formula & symmetry & system & theory & remark & result \\
\hline
potassium metathioborate & R-3c, #167 & n-type carriers & r2SCAN+SOC & - & absolute Seebeck coefficient S(T = 600 K) at doping level N = 1e+18 cm⁻³ -758 uV/K; absolute Seebeck coefficient S(T = 600 K) at doping level N = 1e+19 cm⁻³ -559 uV/K; absolute Seebeck coefficient S(T = 600 K) at doping level N = 1e+20 cm⁻³ -360 uV/K; absolute Seebeck coefficient S(T = 600 K) at doping level N = 1e+21 cm⁻³ -157 uV/K \\
Ga5As3S3 & Pmm2, #25 & n-type carriers & HSE06+SOC & - & absolute Seebeck coefficient S(T = 600 K) at doping level N = 1e+18 cm⁻³ -391 uV/K; absolute Seebeck coefficient S(T = 600 K) at doping level N = 1e+19 cm⁻³ -213 uV/K; absolute Seebeck coefficient S(T = 600 K) at doping level N = 1e+20 cm⁻³ -99 uV/K \\
La6CrO12 & R-3 & holes & r2SCAN+SOC & The undoped crystal's own electrons and holes change the coefficient by 10 μV/K or more up to 10¹⁹ per cm³ at 900 K, and the second set's often at heavier doping and lower temperature too. Those values hang on the gap, and on giving electrons and holes the same relaxation time. r2SCAN usually makes a gap too narrow. HSE06 gives these bands a gap of 2.03 eV; The holes are so heavy that they may hop rather than move in bands, which the calculation assumes & absolute Seebeck coefficient S(T = 600 K) at doping level N = 1e+18 cm⁻³ 832 uV/K; absolute Seebeck coefficient S(T = 600 K) at doping level N = 1e+19 cm⁻³ 636 uV/K; absolute Seebeck coefficient S(T = 600 K) at doping level N = 1e+20 cm⁻³ 438 uV/K; absolute Seebeck coefficient S(T = 600 K) at doping level N = 1e+21 cm⁻³ 240 uV/K \\
SnCdAg2Te2Se2 & Fmm2, #42 & n-type carriers & HSE06+SOC & - & absolute Seebeck coefficient S(T = 600 K) at doping level N = 1e+18 cm⁻³ -256 uV/K; absolute Seebeck coefficient S(T = 600 K) at doping level N = 1e+19 cm⁻³ -122 uV/K; absolute Seebeck coefficient S(T = 600 K) at doping level N = 1e+20 cm⁻³ -74 uV/K \\
BaTe2O6 & Cmcm, #63 & n-type carriers & r2SCAN+SOC & - & absolute Seebeck coefficient S(T = 600 K) at doping level N = 1e+18 cm⁻³ -608 uV/K; absolute Seebeck coefficient S(T = 600 K) at doping level N = 1e+19 cm⁻³ -410 uV/K; absolute Seebeck coefficient S(T = 600 K) at doping level N = 1e+20 cm⁻³ -220 uV/K; absolute Seebeck coefficient S(T = 600 K) at doping level N = 1e+21 cm⁻³ -72 uV/K \\
Hf2NiS4 & Cm, #8 & n-type carriers & HSE06+SOC & - & absolute Seebeck coefficient S(T = 600 K) at doping level N = 1e+18 cm⁻³ -672 uV/K; absolute Seebeck coefficient S(T = 600 K) at doping level N = 1e+19 cm⁻³ -475 uV/K; absolute Seebeck coefficient S(T = 600 K) at doping level N = 1e+20 cm⁻³ -280 uV/K; absolute Seebeck coefficient S(T = 600 K) at doping level N = 1e+21 cm⁻³ -103 uV/K \\
α-mercury(I) molybdate & C2/c, #15 & valence-band holes & r2SCAN+SOC & - & absolute Seebeck coefficient S(T = 600 K) at doping level N = 1e+18 cm⁻³ 638 uV/K; absolute Seebeck coefficient S(T = 600 K) at doping level N = 1e+19 cm⁻³ 441 uV/K; absolute Seebeck coefficient S(T = 600 K) at doping level N = 1e+20 cm⁻³ 255 uV/K; absolute Seebeck coefficient S(T = 600 K) at doping level N = 1e+21 cm⁻³ 110 uV/K \\
Ruddlesden–Popper Ti3La2Li2O10 & - & n-type carriers & r2SCAN+SOC & - & absolute Seebeck coefficient S(T = 600 K) at doping level N = 1e+18 cm⁻³ -543 uV/K; absolute Seebeck coefficient S(T = 600 K) at doping level N = 1e+19 cm⁻³ -345 uV/K; absolute Seebeck coefficient S(T = 600 K) at doping level N = 1e+20 cm⁻³ -152 uV/K; absolute Seebeck coefficient S(T = 600 K) at doping level N = 1e+21 cm⁻³ -64 uV/K \\
Cs2Mg(H2P2O7)2·2H2O & P-1, #2 & valence-band holes & HSE06+SOC & The holes are so heavy that they may hop rather than move in bands, which the calculation assumes & absolute Seebeck coefficient S(T = 600 K) at doping level N = 1e+18 cm⁻³ 814 uV/K; absolute Seebeck coefficient S(T = 600 K) at doping level N = 1e+19 cm⁻³ 616 uV/K; absolute Seebeck coefficient S(T = 600 K) at doping level N = 1e+20 cm⁻³ 417 uV/K; absolute Seebeck coefficient S(T = 600 K) at doping level N = 1e+21 cm⁻³ 216 uV/K \\
ordered Cd0.875Zn0.125Te & F-43m, #216 & valence-band holes & r2SCAN+SOC & The undoped crystal's own electrons and holes change the coefficient by 10 μV/K or more up to 10¹⁸ per cm³ at 900 K, and the second set's often at heavier doping and lower temperature too. Those values hang on the gap, and on giving electrons and holes the same relaxation time. r2SCAN usually makes a gap too narrow. HSE06 gives these bands a gap of 1.32 eV & absolute Seebeck coefficient S(T = 600 K) at doping level N = 1e+18 cm⁻³ 567 uV/K; absolute Seebeck coefficient S(T = 600 K) at doping level N = 1e+19 cm⁻³ 370 uV/K; absolute Seebeck coefficient S(T = 600 K) at doping level N = 1e+20 cm⁻³ 184 uV/K; absolute Seebeck coefficient S(T = 600 K) at doping level N = 1e+21 cm⁻³ 57 uV/K \\
cubic BaF2 & Fm-3m & holes & HSE06+SOC & The holes are so heavy that they may hop rather than move in bands, which the calculation assumes & absolute Seebeck coefficient S(T = 600 K) at doping level N = 1e+18 cm⁻³ 928 uV/K; absolute Seebeck coefficient S(T = 600 K) at doping level N = 1e+19 cm⁻³ 730 uV/K; absolute Seebeck coefficient S(T = 600 K) at doping level N = 1e+20 cm⁻³ 532 uV/K; absolute Seebeck coefficient S(T = 600 K) at doping level N = 1e+21 cm⁻³ 333 uV/K \\
Sr2TiO3F2 & P4/nmm & electrons & r2SCAN+SOC & - & absolute Seebeck coefficient S(T = 600 K) at doping level N = 1e+18 cm⁻³ -612 uV/K; absolute Seebeck coefficient S(T = 600 K) at doping level N = 1e+19 cm⁻³ -414 uV/K; absolute Seebeck coefficient S(T = 600 K) at doping level N = 1e+20 cm⁻³ -216 uV/K; absolute Seebeck coefficient S(T = 600 K) at doping level N = 1e+21 cm⁻³ -47 uV/K \\
CuLaBaSe3 & Cmcm, #63 & n-type carriers & HSE06+SOC & - & absolute Seebeck coefficient S(T = 600 K) at doping level N = 1e+18 cm⁻³ -513 uV/K; absolute Seebeck coefficient S(T = 600 K) at doping level N = 1e+19 cm⁻³ -317 uV/K; absolute Seebeck coefficient S(T = 600 K) at doping level N = 1e+20 cm⁻³ -139 uV/K \\
La4Se7S & P1 & holes & r2SCAN+SOC & The undoped crystal's own electrons and holes change the coefficient by 10 μV/K or more up to 10¹⁹ per cm³ at 600 K and up to 10¹⁹ at 900 K, and the second set's often at heavier doping and lower temperature too. Those values hang on the gap, and on giving electrons and holes the same relaxation time. r2SCAN usually makes a gap too narrow & absolute Seebeck coefficient S(T = 600 K) at doping level N = 1e+18 cm⁻³ 299 uV/K; absolute Seebeck coefficient S(T = 600 K) at doping level N = 1e+19 cm⁻³ 399 uV/K; absolute Seebeck coefficient S(T = 600 K) at doping level N = 1e+20 cm⁻³ 220 uV/K; absolute Seebeck coefficient S(T = 600 K) at doping level N = 1e+21 cm⁻³ 47 uV/K \\
AgYBaTe3 & Cmcm, #63 & valence-band holes & r2SCAN+SOC & The undoped crystal's own electrons and holes change the coefficient by 10 μV/K or more up to 10¹⁸ per cm³ at 900 K, and the second set's often at heavier doping and lower temperature too. Those values hang on the gap, and on giving electrons and holes the same relaxation time. r2SCAN usually makes a gap too narrow. HSE06 gives these bands a gap of 1.09 eV & absolute Seebeck coefficient S(T = 600 K) at doping level N = 1e+18 cm⁻³ 495 uV/K; absolute Seebeck coefficient S(T = 600 K) at doping level N = 1e+19 cm⁻³ 304 uV/K; absolute Seebeck coefficient S(T = 600 K) at doping level N = 1e+20 cm⁻³ 151 uV/K; absolute Seebeck coefficient S(T = 600 K) at doping level N = 1e+21 cm⁻³ 44 uV/K \\
TiMgAg2Se4 & I-4, #82 & valence-band holes & HSE06+SOC & - & absolute Seebeck coefficient S(T = 600 K) at doping level N = 1e+18 cm⁻³ 714 uV/K; absolute Seebeck coefficient S(T = 600 K) at doping level N = 1e+19 cm⁻³ 516 uV/K; absolute Seebeck coefficient S(T = 600 K) at doping level N = 1e+20 cm⁻³ 321 uV/K; absolute Seebeck coefficient S(T = 600 K) at doping level N = 1e+21 cm⁻³ 144 uV/K \\
praseodymium oxysulphide & P-3m1, #164 & valence-band holes & r2SCAN+SOC & - & absolute Seebeck coefficient S(T = 600 K) at doping level N = 1e+18 cm⁻³ 683 uV/K; absolute Seebeck coefficient S(T = 600 K) at doping level N = 1e+19 cm⁻³ 485 uV/K; absolute Seebeck coefficient S(T = 600 K) at doping level N = 1e+20 cm⁻³ 293 uV/K; absolute Seebeck coefficient S(T = 600 K) at doping level N = 1e+21 cm⁻³ 125 uV/K \\
K3LiP2O7 & C2221 & electrons & HSE06+SOC & - & absolute Seebeck coefficient S(T = 600 K) at doping level N = 1e+18 cm⁻³ -498 uV/K; absolute Seebeck coefficient S(T = 600 K) at doping level N = 1e+19 cm⁻³ -302 uV/K; absolute Seebeck coefficient S(T = 600 K) at doping level N = 1e+20 cm⁻³ -128 uV/K \\
tetraindium triselenide & Pnnm, #58 & n-type carriers & r2SCAN+SOC & The undoped crystal's own electrons and holes change the coefficient by 10 μV/K or more up to 10¹⁸ per cm³ at 600 K and up to 10¹⁹ at 900 K, and the second set's often at heavier doping and lower temperature too. Those values hang on the gap, and on giving electrons and holes the same relaxation time. r2SCAN usually makes a gap too narrow. HSE06 gives these bands a gap of 0.59 eV & absolute Seebeck coefficient S(T = 600 K) at doping level N = 1e+18 cm⁻³ -349 uV/K; absolute Seebeck coefficient S(T = 600 K) at doping level N = 1e+19 cm⁻³ -195 uV/K; absolute Seebeck coefficient S(T = 600 K) at doping level N = 1e+20 cm⁻³ -95 uV/K \\
TiBe & Pm-3m & electrons & HSE06+SOC & - & absolute Seebeck coefficient S(T = 600 K) at doping level N = 1e+18 cm⁻³ 38 uV/K; absolute Seebeck coefficient S(T = 600 K) at doping level N = 1e+19 cm⁻³ 38 uV/K; absolute Seebeck coefficient S(T = 600 K) at doping level N = 1e+20 cm⁻³ 37 uV/K; absolute Seebeck coefficient S(T = 600 K) at doping level N = 1e+21 cm⁻³ 16 uV/K \\
ScPdLaTe3 & P21/m, #11 & valence-band holes & HSE06+SOC & - & absolute Seebeck coefficient S(T = 600 K) at doping level N = 1e+18 cm⁻³ -8 uV/K; absolute Seebeck coefficient S(T = 600 K) at doping level N = 1e+19 cm⁻³ 2 uV/K; absolute Seebeck coefficient S(T = 600 K) at doping level N = 1e+20 cm⁻³ 63 uV/K; absolute Seebeck coefficient S(T = 600 K) at doping level N = 1e+21 cm⁻³ 12 uV/K \\
Ca2VO7As & Cm, #8 & valence-band holes & HSE06+SOC & - & absolute Seebeck coefficient S(T = 600 K) at doping level N = 1e+18 cm⁻³ 799 uV/K; absolute Seebeck coefficient S(T = 600 K) at doping level N = 1e+19 cm⁻³ 600 uV/K; absolute Seebeck coefficient S(T = 600 K) at doping level N = 1e+20 cm⁻³ 403 uV/K; absolute Seebeck coefficient S(T = 600 K) at doping level N = 1e+21 cm⁻³ 216 uV/K \\
WCa2O5 & C2, #5 & valence-band holes & r2SCAN+SOC & - & absolute Seebeck coefficient S(T = 600 K) at doping level N = 1e+18 cm⁻³ 777 uV/K; absolute Seebeck coefficient S(T = 600 K) at doping level N = 1e+19 cm⁻³ 579 uV/K; absolute Seebeck coefficient S(T = 600 K) at doping level N = 1e+20 cm⁻³ 381 uV/K; absolute Seebeck coefficient S(T = 600 K) at doping level N = 1e+21 cm⁻³ 191 uV/K \\
BaGa2O4 & Cc & electrons & HSE06+SOC & - & absolute Seebeck coefficient S(T = 600 K) at doping level N = 1e+18 cm⁻³ -464 uV/K; absolute Seebeck coefficient S(T = 600 K) at doping level N = 1e+19 cm⁻³ -269 uV/K; absolute Seebeck coefficient S(T = 600 K) at doping level N = 1e+20 cm⁻³ -104 uV/K \\